Hg3(BO3)2 in R-3c, no. 167 was studied in r2SCAN, where its mass density equals 7.77 g/cc, its ΔE vs. competing phases equals -21 meV atom⁻¹ and its cohesive energy per atom equals 4.22 eV/atom.

YTeSe in P4/nmm, no. 129 was studied in r2SCAN, where its mass density equals 6.19 g/cc, its ΔE vs. competing phases equals 155 meV atom⁻¹, its cohesive energy per atom equals 4.51 eV/atom and its total density of states (TDOS) at EF equals 0.17 per eV per atom.

Bi2S3 in P-3m1, no. 164 was studied in r²SCAN+rVV10, where its mass density equals 6.44 g/cc, its ΔE vs. competing phases equals 35 meV atom⁻¹ and its cohesive energy per atom equals 3.28 eV/atom. Measurements on Bi2S3 (Pnma) find a density of 7 g/cm³ and a cohesive energy of 2.8889 eV per atom (298 K, standard enthalpy of atomisation).

SrCeO3 in Pnma, no. 62 was studied in r2SCAN, where its mass density equals 5.74 g/cc, its ΔE vs. competing phases equals 21 meV atom⁻¹ and its cohesive energy per atom equals 6.29 eV/atom. Measurements on it find a density of 5.81 g/cm³ (orthorhombic perovskite, 298 K, theoretical density from lattice parameters, X-ray diffraction).

Within r²SCAN+rVV10, TbBi in Fm-3m is found to have a mass density of 9.79 g/cc, a ΔE vs. competing phases of -267 meV atom⁻¹ and a total density of states (TDOS) at EF of 0.12 per eV per atom.

Within r2SCAN, RaAu in P6_3/mmc, no. 194 is found to have a mass density of 8.77 g/cc, a cohesive energy per atom of 3.12 eV/atom and a total density of states (TDOS) at EF of 0.533 per eV per atom.

Bi2Sb2Te2S in R-3m, no. 166 was studied in rev-vdW-DF2, where its mass density equals 7.14 g/cc, its ΔE vs. competing phases equals 5 meV atom⁻¹ and its total density of states (TDOS) at EF equals 0.02 per eV per atom.

demicheleite-(Br) (BiSBr) was studied in r²SCAN+D4, where its mass density equals 6.40 g/cc and its ΔE vs. competing phases equals -35 meV atom⁻¹. Experimentally, it has a density of 6.83 g/cm³ (298 K, X-ray).